Simulation summary

| crystal | system | method | remark | net Ir growth per cycle (100 °C) [atoms/nm²] | net Ir growth per cycle (300 °C) [atoms/nm²] | net Ir growth per cycle (400 °C) [atoms/nm²] |
|---|---|---|---|---|---|---|
| thermal ALD of Ir on Ir(111) using Ir(CH2CHCH2)(CO)3 and CH3OH | doses: 10 Pa for 2 s then 100 Pa for 10 s, with 5 s purges | a mean-field microkinetic model on rev-vdW-DF2 (worse than guessing on published processes) | this model missed its lab check; the model has no sink for the precursor's carbon, so any that stays limits growth; by-products leave only because the model's crowding weakens their binding; unlimited, CVD-like growth from an endless supply of gas, with solid C favoured | 2.8 | 12 | 1300 |